DFT results

Calculations on Be2SiON2 (space group I-4m2) with HSE06 hybrid DFT yield a heat of formation of -1.80 eV/atom.

With r²SCAN+U, we obtain for MgFe2PtO6 (space group R3) a calculated E<sub>g</sub>^dir of 2.03 eV.

Calculations on the (01-12) facet of MgSb<sub>2</sub>SrZn (space group P3m1, #156) with r2SCAN meta-GGA yield a surface formation energy of 0.52 J/m2.

Calculations on Al<sub>5</sub>LiS<sub>8</sub> (space group Pmma, #51) with r2SCAN meta-GGA yield a compression modulus of 81 GPa.

With r2SCAN meta-GGA, we obtain for the (110) surface of half-Heusler YNiBi (space group F-43m) (no spin) a surface formation energy of 1.21 J/m2.

With PET-MAD scaled to r²SCAN+U, in a cluster expansion on structures that the potential relaxed and DFT didn't, we obtain for AgCuO<sub>4</sub>Rh<sub>2</sub> (space group R-3m, #166) (pair: Ag Cu) an antisite defect fraction x<sub>AS</sub>(1000 K) from a DFT-scaled MLFF cluster expansion of 32.4 % and a DFT-scaled ordering energy (ML potential cluster expansion) of 14 meV/atom.

With r²SCAN+rVV10, we obtain for the (0001) facet of thallium bismuth telluride (space group P6<sub>3</sub>/mmc, #194) an IP of 4.35 eV.

With r2SCAN meta-GGA, we obtain for the (110) facet of Rb<sub>2</sub>SiTe<sub>4</sub>Zn (space group I-42m, #121) (remark: may be polar) a surface formation energy of 0.66 J/m2.

Calculations on Dy2Se3 (space group Pnma) with r²SCAN with independent particles and G0W0's gap, where absorption reaches 1 per μm (remark: 0.67 eV above the gap) yield a photon energy at which the absorption coefficient reaches 1 μm⁻¹ of 2.10 eV.

Calculations on C<sub>3</sub>TiW<sub>2</sub> (space group P-3m1, #164) with r2SCAN meta-GGA yield a cell volume per atom of 10.3 Å³ per atom.

With DD-r²SCANH, we obtain for beryllium diphosphide (space group C2/c, #15) a calculated E<sub>gap</sub> of 1.61 eV.

With an optimally tuned hybrid (PBE-based), we obtain for MgGaSiN3 (space group Cc) a tuned short-range exact-exchange admixture of 27.0 % and a spread of the Wannier function used for tuning of 1.39 Å².

With r²SCAN+DMFT at 600 K with no U on the anions and a fixed double counting, paramagnetic, with an assumed rate for phonons, we obtain for Mg2MnAu3Sb3 (space group Imm2) (double counting: fixed, bands: r2scan, kelvin: 600) (remark: sensitive to the assumed scattering) a Seebeck coefficient S of the paramagnetic phase at T = 600 K from DMFT of 65 uV/K.

With HSE06 hybrid DFT, we obtain for Ge<sub>4</sub>Mg<sub>3</sub>Pb<sub>2</sub>S<sub>16</sub>Sr<sub>2</sub>Tl<sub>2</sub> (space group I-42d, #122) a calculated E<sub>g</sub>^dir of 3.34 eV, a ρ of 4.33 g/cm^3 and an E<sub>hull</sub> (compound itself excluded from the hull) of 11 meV/atom.

Calculations on LiYAlB6 (space group Pmma) with r2SCAN meta-GGA yield a heat of formation of -0.42 eV/atom.

Calculations on YCoSn (space group P-62m) with r2SCAN meta-GGA yield a heat of formation of -0.43 eV/atom.